Calculated properties

Within r2SCAN, a neutral Pt vacancy (V_Pt) in fluorite-type Al2Pt (calculated in a cell of 48 atoms) (remark: doubtful) is found to have a DOS near E_F (about ±0.4 eV) of 0.360 states/eV per atom.
BeGePAs (space group R3m) was studied in r2SCAN, where its DOS near E_F (about ±0.4 eV) equals 0.066 states/eV per atom.
Within rVV10, the (001) surface plane of fcc Cu (thickness t = 5.4 Å) is found to have an electron work function of 4.86 eV. In the lab, it shows a work function of 4.59 eV (fcc, single crystal, (001) face).
Within r2SCAN, the (010) surface plane of Al2InAsSb2 (space group Cm) (thickness t = 8.7 Å) is found to have a VBM depth below vacuum of 5.12 eV.
Within PW91, W3GeSi5 (space group Fmm2) (remark: doubtful: it includes the strain energy of another functional's geometry) is found to have a ΔH_f of -0.21 eV/atom.
A neutral O vacancy (next to 1 Ga and 3 Sc) in ScZnGaO4 (space group R3m) (28-atom cell, from the pure elements) was studied in LDA, where its ΔE_f equals 5.72 eV.
Within r2SCAN, the (10-10) surface of ZrVN2 (space group R-3m) (5.4 Å film) is found to have a specific surface energy of 2.15 J m-2.
Within revPBE, the (010) surface plane of hafnium zirconium oxide (HfZrO4) (space group Cmmm) (thickness t = 13.8 Å) is found to have an electron affinity of 3.69 eV.
cadmium gallium tin oxide (Cd3Ga2SnO8) (space group Cm) was studied in BLYP, where its ΔH_f equals -1.56 eV/atom.
scandium indium nitride (ScInN2) (space group P4/mmm) was studied in PBEsol (remark: doubtful: it includes the strain energy of another functional's geometry), where its alloy formation enthalpy from the Fm-3m parent compounds ScN and InN equals 76.12 meV/atom.
the Li-La-Ag compound Li3LaAg4 (space group Im-3m) was studied in PET-OMAD-S (machine-learned potential), where its volume equals 19.8 Å³ per atom.
Within LDA, a nanosheet of PtSnS2Se2 (space group Pm) (2-layer-thick film) (remark: doubtful: the k-points may have missed a band edge, or a crossing of bands) is found to have a VBM depth below vacuum of 5.44 eV.